## amorphous InGaZnO4 with a low mass density of 5.24 g cm⁻³, O atom (bonded to 2 In and 1 Ga at 1.89 to 2.21 Å), undefected host, quenched structure no. 2
DFT (r2SCAN) results
remark: such values missed their lab check; a learned potential made the glass
electric quadrupole coupling constant C_Q of the O-17 nucleus: 6.34 MHz
quadrupolar asymmetry: 0.24